Simulation summary

HfC (Fm-3m, cubic), antimony diffusing by the vacancy mechanism, on the Hf sublattice, in a pair with one Hf vacancy by r2SCAN => Bader charge on Sb at the saddle point 1.20 e, local magnetic moment on Sb in the transition state 0 μB, relaxation volume ΔV<sub>rel</sub> at the transition state 6.1 Å3, d<sub>min</sub>(Sb-C) at the TS 2.15 Å, d<sub>min</sub>(Sb-Hf) at the TS 2.76 Å
TiC (Fm-3m, cubic), antimony diffusing by the vacancy mechanism, on the Ti sublattice, in a pair with one Ti vacancy by r2SCAN => net atomic charge of Sb from Bader analysis, lowest-energy state 0.84 e, Sb magnetic moment in the lowest-energy configuration 0 μB, defect-induced volume change upon relaxation, lowest-energy state 5.1 Å3, d<sub>min</sub>(Sb-C) in the lowest-energy configuration 2.26 Å
Re (P6<sub>3</sub>/mmc, hexagonal), Sb<sub>Re</sub> defect by r2SCAN => partial charge on antimony from Bader analysis 0.08 e, atomic magnetic moment of antimony 0 μB, V<sub>rel</sub> 4.7 Å3, closest Sb-Re contact 2.80 Å
RuSi (Pm-3m, cubic), Sb<sub>Si</sub> defect by r2SCAN => partial charge on antimony from Bader analysis 0.69 e, atomic magnetic moment of antimony 0 μB, V<sub>rel</sub> 10.1 Å3, closest Sb-Ru contact 2.59 Å, closest Sb-Si contact 2.98 Å